Calculated properties

formula & symmetry & system & theory & remark & result \\
\hline
Ba$_{5}$Mg & P-62m, no. 189 & - & GGA-PBEsol & - & volume 49.1 Å^3/atom \\
Ti$_{2}$PdAgAl$_{2}$ & P-6m2, no. 187 & - & r2SCAN meta-GGA & - & ρ × λ parallel to the c axis 4.684 10⁻¹⁶ Ω m² \\
SrTiSi$_{2}$O$_{7}$ & Cmcm, no. 63 & - & r2SCAN meta-GGA & without LO-TO splitting & highest Γ-point phonon frequency 1251 cm^-1 \\
GaSiCN & P3m1, no. 156 & - & r2SCAN meta-GGA & without LO-TO splitting & highest Γ-point phonon frequency 796 cm^-1 \\
Ti$_{2}$ZnSn & I4/mmm, no. 139 & - & rev-vdW-DF2 & - & DOS near E$_{F}$ (about ±0.2 eV) 0.774 states/eV per atom; mean magnitude of the group velocity on the Fermi surface 3.296 10⁵ m/s \\
HfZrN$_{2}$ & P6$_{3}$/mmc, no. 194 & - & PBEsol+SOC & - & DOS near E$_{F}$ (about ±0.2 eV) 0.112 states/eV per atom \\
BaSr$_{3}$Ca$_{4}$Sb$_{4}$ & Amm2, no. 38 & - & PET-OMat-S (machine-learned potential) & - & transverse elastic wave velocity in the polycrystal 2.341 km s⁻¹; Debye characteristic temperature from elastic data 233.6 K \\
cesium hexafluoroaurate(V) & R-3m, no. 166 & (0001)-plane biaxial strain: -1% & PET-MAD-S 1.6 (machine-learned potential) & - & elastic strain energy 0.494 meV/atom; avg. in-plane stress (+ = tension) -0.435 GPa \\
HgZn$_{5}$S$_{4}$Te$_{2}$ & R3, no. 146 & - & GGA-PBEsol & - & calculated band gap E$_{g}$ 0.57 eV \\
Pd$_{3}$PtAg$_{2}$S$_{6}$ & P-3m1, no. 164 & - & r2SCAN meta-GGA & - & formation energy from the elements -0.37 eV atom⁻¹ \\
Mo$_{2}$H & I4$_{1}$/amd, no. 141 & - & r2SCAN meta-GGA & - & DOS near E$_{F}$ (about ±0.4 eV) 0.696 states/eV per atom \\
Cu$_{2}$InSnSb$_{2}$ & R3m, no. 160 & - & HSE06 hybrid DFT & - & bulk modulus K 66 GPa \\
Ga$_{2}$B$_{2}$AsSb$_{3}$ & R3m, no. 160 & - & GGA-PBEsol & - & volume 21.5 Å^3/atom \\
Cu$_{2}$Al & I4/mmm, no. 139 & - & r2SCAN meta-GGA & without LO-TO splitting & highest Γ-point phonon frequency 302 cm^-1 \\
Sc$_{4}$AlN$_{5}$ & Immm, no. 71 & - & r2SCAN meta-GGA & doubtful & electron effective mass 0.29 m_e \\
Zr$_{2}$W$_{2}$C$_{3}$ & R-3m, no. 166 & - & HSE06 hybrid DFT & - & DOS near E$_{F}$ (about ±0.2 eV) 0.277 states/eV per atom \\
YAg$_{4}$Al & F-43m, no. 216 & with the lattice vectors of YAg$_{4}$In & optB88-vdW & doubtful: the average over energy may be far from the value at the Fermi level itself, and can even change the other way & DOS near E$_{F}$ (about ±0.2 eV) 0.205 states/eV per atom \\
AlBAs2 & R3m & at 10 GPa & CHGNet 0.3.0 (machine-learned potential) & - & volume 16.4 Å^3/atom \\
ZrGaZn$_{2}$ & I4/mmm, no. 139 & with the lattice vectors of ZrGaAl$_{2}$ & r2SCAN meta-GGA & - & DOS near E$_{F}$ (about ±0.2 eV) 0.698 states/eV per atom; mean magnitude of the group velocity on the Fermi surface 4.822 10⁵ m/s \\
Zn₂Hg₂SSeTe₂ & Fmm2 & - & HSE06 hybrid DFT & - & formation energy from the elements -0.48 eV atom⁻¹ \\
Ga3AlPAs3 & R3m & on the lattice of In3AlPAs3 & HSE06 hybrid DFT & - & calculated direct band gap 0.535 eV \\
Ti$_{4}$NbC$_{4}$ & I4/m, no. 87 & - & r2SCAN meta-GGA & - & volume 11.5 Å^3/atom \\
Pt$_{2}$Cu$_{3}$Ni$_{3}$ & Fmmm, no. 69 & - & HSEsol & doubtful & bulk modulus K 186 GPa \\
SiGe$_{3}$C$_{4}$ & P-43m, no. 215 & - & RPA@r2SCAN & - & formation energy from the elements 0.11 eV atom⁻¹ \\